When RhAl3 (P63/mmc, hexagonal) is calculated with DFT-r2SCAN, the density is 5.028 g/cc, the mean nearest-neighbour distance is 2.502 Å, the unit-cell parameter a is 4.256 Å, the c is 7.743 Å and the mean Rh-site bond distance (CN = 11) is 2.656 Å.

When P2Te2SeS (P-1) is calculated with DFT-r2SCAN (remark: without LO-TO splitting), the maximum zone-center phonon frequency (no LO-TO splitting) is 473 cm^-1.

We ran DFT-HSE06 on MgPb2SnTe3S (Pm, monoclinic) and found that its ΔEf is -0.6 eV atom⁻¹.

We ran DFT-PBEsol on AgAlSe2 (R-3m, rhombohedral) (on the lattice of AgAlS2) (remark: without LO-TO splitting) and found that its maximum zone-center phonon frequency (no LO-TO splitting) is 447 cm^-1.

When In4BNP4 (R3m, rhombohedral) is calculated with DFT-PBEsol, the ΔEf is 0.1 eV atom⁻¹.

We ran r2SCAN+rVV10 on GeSbTe3 (R3m) (-2.4% uniaxial strain along [1-100]) and found that its unit-cell parameter a is 4.031 Å, its c is 31.37 Å, its density is 6.397 g/cc, its mean nearest-neighbour distance is 2.904 Å, its min. Te–1NN distance is 2.769 Å and its d_max from Te to its first coordination shell is 3.121 Å.

When WPt3Zn2 (P4/mmm, tetragonal) is calculated with r2SCAN+D3(BJ)-ATM, the near-Fermi-level density of states (DOS, window half-width ≈ 0.2 eV) is 0.389 states/eV per atom.

When NiCoS2 (P-4m2, tetragonal) (+1.5% uniaxial strain along [100], other dimensions held) is calculated with r2SCAN+rVV10, the net magnetization is 0.0 Bohr magnetons per atom.

We ran DFT-PBEsol on Al5P2As2Bi (R3m, rhombohedral) and found that its near-Fermi-level density of states (DOS, window half-width ≈ 0.2 eV) is 0.089 states/eV per atom.

We ran WC on Ca2HfSe4 (I4/mmm, tetragonal) and found that its near-Fermi-level density of states (DOS, window half-width ≈ 0.2 eV) is 0.071 states/eV per atom.

When Na4AuIBrCl (P2/m, monoclinic) (+1.6% uniaxial strain along [001]) is calculated with DFT-r2SCAN (remark: without LO-TO splitting), the maximum zone-center phonon frequency (no LO-TO splitting) is 197 cm^-1.

When anti-CdI2-type Ti2O (-1% uniaxial strain along [1-100]) is calculated with SevenNet-l3i5 (machine-learned potential), the lowest optical phonon frequency at Γ (imaginary shown as negative) is 186.4 cm^-1.

We ran LDA+U on Ba2CuNiO4 (C2/m) (-3% biaxial strain in the (001) plane) and found that its maximum local spin moment is 0.575 Bohr magnetons.

When ScAs3Te6 (R3m) is calculated with DFT (LDA), the bulk modulus B0 is 43 GPa.

When Sn3Se4TeS (Cm) is calculated with vdW-DF3-opt2, the ΔEf is -0.3 eV atom⁻¹.

When Pt4NiAu (P4/mmm, tetragonal) is calculated with DFT-r2SCAN (remark: doubtful), the elastic constant C44 is 65.37 GPa, the νH is 0.371, the vL (polycrystal) is 4.096 km s⁻¹, the transverse acoustic velocity vT in polycrystalline form is 1.855 km s⁻¹ and the Debye temperature (elastic) is 252.9 K.